Calculations on AlBe₂CuTe₄ in I-4, #82 with r2SCAN+rVV10 yield an average volume per atom of 24.7 Å3/atom.

Calculations on actinium phosphide in Fm-3m, #225 with r2SCAN yield a net magnetization of 0.00 μB/atom.

Calculations on Ga₂Se₂S in R3m, #160 with HSE06 yield a calculated Eg^dir of 2.07 eV.

Calculations on lithium dihydrogen arsenate in C2/m, #12 with r2SCAN+D4 yield a formation energy from the elements of -1.47 eV per atom.

Calculations on Co₄NaGeO₁₀ in C2/m, #12 with r2SCAN yield an average volume per atom of 12.1 Å3/atom.

Calculations on PtBa in P6₃/mmc, #194 with r2SCAN yield a G of 19 GPa and a Young's modulus of 51 GPa.

With r2SCAN+rVV10, we obtain for Sn5O8 in Pca21 a net magnetization of 0.00 μB/atom.

With r2SCAN, we obtain for MgScGeAs in Cmcm, #63 a formation energy from the elements of -0.73 eV per atom.

With derived from HSE06, and from the study of a defect (r2SCAN+rVV10, against HSE06's band edges, with one trapped carrier's self-interaction removed), we obtain for Be_{Al} in AlCsTe₂ in C2/c, #15 a depth of the dopant acceptor level from the nearest band edge of 0.88 eV.

With r2SCAN, we obtain for TiHf₂Ge₂ in P4/mbm, #127 a G of 94 GPa and a Young's modulus of 231 GPa.

Calculations on sanbornite (barium disilicate) with an estimate of Ce³⁺'s light (r2SCAN+U ΔSCF and a learned potential's force constants, scaled to measurement) yield a predicted energy of the 5d–4f luminescence of Ce³⁺ of 3.89 eV.

With r2SCAN, we obtain for ZrPdTe₂ in R-3m, #166 a formation energy from the elements of -0.53 eV per atom.

With r2SCAN+U ΔSCF, scaled to measurement, we obtain for Sr₂Si₅N₈ in Pmn2₁, #31 an estimated position of the lowest-energy 4f–5d absorption of trivalent cerium of 2.75 eV.

Calculations on AlV2O4 in R3m with r2SCAN yield a bulk modulus B0 of 206 GPa.

With r2SCAN, we obtain for BiSbO₃ in Pna2₁, #33 a net magnetization of 0.00 μB/atom.

Calculations on stannite-type HgCu₂SiTe₄ with HSEsol yield a formation energy from the elements of -0.23 eV per atom.